{"compound": "SrSbBiO₆", "space_group": "P312", "system": "-1.5% uniaxial strain along [11-20]", "method": "DFT (r2SCAN)", "lattice parameter a [Å]": 5.443, "lattice constant c [Å]": 5.399, "mass density [g/cm³]": 6.236, "mean nearest-neighbor separation [Å]": 2.069, "min. Bi–1NN distance [Å]": 2.096, "maximum first-shell bond length around bismuth [Å]": 2.108}
{"compound": "B11 CuTi", "system": "+3% shear strain between [100] and [001]", "method": "PET-OMAD-S (machine-learned potential)", "strain energy Es [meV/atom]": 3.676, "shearing stress [GPa]": 2.836}